DFT results

Task: estimate the r2SCAN meta-GGA result for cubic Co1 Ga1 Rh2 V12 (Fm-3).
Answer: formation enthalpy -0.27 eV per atom

Task: estimate the SOGGA11 result for monoclinic As1 Ba1 Cu1 O1 Sr1 (Pm).
Answer: formation enthalpy -1.28 eV per atom